formula, system, theory, remark, vacancy-hop activation energy relative to Ni self-diffusion (migration barrier difference minus binding energy) [eV]
Ti on Ni's site in amorphous Ni50Ta50, mean over sites, RPBE on r²SCAN geometries, the same calculation in r2SCAN missed its lab check; a learned potential made the glass; some hops end in hardly any well; only 1 site gave a value; sites were chosen for an easy hop of the host's atom, 0.66